We ran r2SCAN on intermetallic Ba4RhAu [P21/c] and found that its mean Ba Bader volume is 42.2 Å3, its mean Rh Bader volume is 48.1 Å3 and its mean Au Bader volume is 52.0 Å3.